DFT results

## NaBa2NbO4(O2) (Imm2)
HSE06 results
calculated energy band gap: 4.66 eV

## beta-NaFeO2-type lithium indium selenide
HSE06 results
calculated energy band gap: 2.64 eV
experimental value: band gap = 2.86 eV

## K2COS2·2H2O (P1)
GW (G0W0 from HSE06) results
calculated energy band gap: 5.82 eV

## MgZr2I6 (P-3m1)
r2SCAN+rVV10 results
calculated energy band gap: 0.87 eV